Simulation summary

When monoclinic YWN<sub>3</sub> (C2/c, #15) is calculated with hybrid DFT (HSE06), the calculated lowest direct bandgap is 3.518 eV.
When monoclinic Ag3 K1 O6 Rb2 (C2/m) (33% unlike-species pairs, C2/m ordering) is calculated with MACE-MPA-0 (machine-learned potential), the energy relative to the P2/m ordering is 0.027 meV per atom.
We ran hybrid DFT (HSE06) on trigonal Ba<sub>3</sub>RuFe<sub>2</sub>S<sub>9</sub> (P-3m1, #164) and found that its calculated VBM–CBM gap is 0.00 eV.
When Pt3SSe5 (P31m) (+0.5% uniaxial strain along [11-20]) is calculated with vdW-DF3-opt1, the strain-induced change in total energy is 0.127 meV per atom and the uniaxial stress (+ tensile, − compressive) is 0.570 GPa.
We ran optB88-vdW on tetragonal InMoIr<sub>2</sub> (P4/mmm, #123) (remark: doubtful: it includes the strain energy of another functional's geometry) and found that its heat of formation is -0.17 eV/atom.
When tetragonal FePd<sub>4</sub> (I4/m, #87) (spins parallel) is calculated with DFT (r2SCAN), the net magnetization is 0.91 Bohr magnetons per atom.
We ran DFT (r2SCAN) on Ga4In4As6BiSb (Pm) and found that its volume per atom is 27.6 Å³/atom.
When hexagonal Ta<sub>4</sub>V<sub>3</sub> (P6/mmm, #191) is calculated with PET-MAD-S 1.6 (machine-learned potential), the incompressibility is 165 GPa.
When wurtzite AlAs (P63mc) (-1% uniaxial strain along [0001]) is calculated with PET-MAD-S 1.6 (machine-learned potential), the strain-induced change in total energy is 1.045 meV per atom and the uniaxial stress (+ tensile, − compressive) is -1.417 GPa.
We ran DFT-LDA on Sr3Zn2P4 (C2/m) and found that its softest optical mode frequency at q = 0 (negative if unstable) is 96.50 cm^-1.
We ran DFT (r2SCAN) on Li2PtIn (F-43m) and found that its incompressibility is 78 GPa.
When chalcopyrite AgAlSe2 (I-42d) (+1% uniaxial strain along [001], other dimensions held) is calculated with hybrid DFT (HSE06), the avg. NN distance r<sub>NN</sub> is 2.473 Å, the shortest Se–X distance (X in the first shell) is 2.403 Å and the d<sub>max</sub> from Se to its first coordination shell is 2.682 Å.
We ran hybrid DFT (HSE06) on trigonal Sr<sub>5</sub>PbS<sub>6</sub> (P-31m, #162) and found that its volume per atom is 27.7 Å³/atom.
We ran SOGGA11 on PtZn8 (I4/mmm) (on the lattice of PtPd8) and found that its electronic density of states near the Fermi level (within about 0.2 eV) is 0.302 states/eV per atom.
When orthorhombic Ta<sub>3</sub>W (Immm, #71) (+3.6% shear strain between [100] and [010]) is calculated with DFT (PBEsol), the electronic density of states near the Fermi level (within about 0.2 eV) is 0.931 states/eV per atom, the average electron speed at the Fermi level is 4.994 10⁵ m/s, the strain-induced change in total energy is 4.199 meV per atom and the shear stress is 2.241 GPa.
When rhombohedral Ni<sub>3</sub>Al<sub>3</sub>Si (R-3m, #166) is calculated with PET-OMat-S (machine-learned potential) (remark: without LO-TO splitting), the highest optical phonon frequency at Γ is 415 cm^-1.
When monoclinic CaSnSb<sub>2</sub>O<sub>8</sub> (C2/m, #12) (on the lattice of SrSnSb2O8) is calculated with GW (G0W0@r2SCAN), the calculated lowest direct bandgap is 3.582 eV.
When cubic KNaMnH<sub>6</sub> (F-43m, #216) is calculated with hybrid DFT (HSE06), the calculated VBM–CBM gap is 4.06 eV.
We ran HSEsol on rhombohedral Al<sub>5</sub>P<sub>2</sub>As<sub>2</sub>Sb (R3m, #160) (on the lattice of Ga5P2As2Sb) and found that its calculated VBM–CBM gap is 0.85 eV.
We ran DFT (PBEsol) on Chevrel-phase NpMo6Se8 (R-3) (+1.5% biaxial strain in the (0001) plane, other dimensions held) and found that its net magnetization is 0.23 Bohr magnetons per atom.
We ran DFT (r2SCAN) on rhombohedral Zn<sub>8</sub>SeTe<sub>7</sub> (R3m, #160) and found that its hole effective mass (harmonic mean over directions) is 0.259 m_0.
When ScRhInAl4 (P4/mmm) is calculated with DFT (PBEsol) (remark: without LO-TO splitting), the highest optical phonon frequency at Γ is 362 cm^-1.
We ran DFT (PBEsol) on tetragonal CaNiN (P4/mmm, #123) and found that its electronic density of states near the Fermi level (within about 0.2 eV) is 0.494 states/eV per atom and its average electron speed at the Fermi level is 4.578 10⁵ m/s.
We ran DFT (r2SCAN) on BaAg2IrF8 (P2/m) (+4.5% biaxial strain in the (100) plane) (remark: doubtful) and found that its strain-induced change in total energy is 12.33 meV per atom.